DFT results

PBEsol against the same mixture relaxed again gives ScHfGe4 (Amm2) (compare: mixture) an energy in PBEsol above the mixture of its competing phases of -42 meV per atom.
PBEsol against the same mixture relaxed again gives CaNiIn4 (Cmcm) (compare: mixture) an energy in PBEsol above the mixture of its competing phases of -3 meV per atom.
PBEsol against the same mixture relaxed again predicts that ScBC (P63/mmc) (compare: mixture) has an energy in PBEsol above the mixture of its competing phases of -37 meV per atom.